We ran PBEsol on HSE06 geometries on Ni on Si's site in 4H-SiC (space group P63mc) (4H polytype, charge 0, spin 1, on the hexagonal site of Si, about Cs symmetry, nucleus: Ni with 4 C at 1.95 to 1.97 Å, part of the defect and with the most spin) (remark: not checked against measurements) and found that its eQV_zz/h for ⁶¹Ni is 31.0 MHz.

When Ni on Ga's site in β-Ga2O3 (space group C2/m) (charge -1, spin 1, on the Ga site with 6 O at a mean 2.00 Å, about Cs symmetry, nucleus: Ni with 6 O at 2.01 to 2.14 Å, part of the defect and with the most spin) is calculated with HSE06 (remark: not checked against measurements), the eQV_zz/h for ⁶¹Ni is -8.27 MHz and the electric field gradient asymmetry parameter is 0.42.

We ran PBEsol on HSE06 geometries on Ni on Ga's site in wurtzite GaN (space group P63mc) (charge -1, spin 1, about C1 symmetry, nucleus: Ni with 4 N at 2.01 to 2.03 Å, part of the defect and with the most spin) (remark: not checked against measurements) and found that its eQV_zz/h for ⁶¹Ni is -40.9 MHz.

When Ni on Hf's site in monoclinic HfO2 (space group P21/c) (charge +2, spin 1, about C1 symmetry, nucleus: Ni with 6 O at 1.84 to 2.01 Å, part of the defect, 1.94 Å from the atom with the most spin) is calculated with r2SCAN on HSE06 geometries (remark: not checked against measurements; a lower, rearranged state exists), the eQV_zz/h for ⁶¹Ni is 9.31 MHz.

We ran r2SCAN on HSE06 geometries on a substitutional Ni impurity in diamond cubic Si (charge +1, spin 1/2, about C3v symmetry, nucleus: Ni with 4 Si at 2.28 to 2.29 Å, part of the defect and with the most spin) (remark: not checked against measurements; sensitive to the k-mesh; rough, as it's sensitive to the k-mesh) and found that its eQV_zz/h for ⁶¹Ni is -27.1 MHz.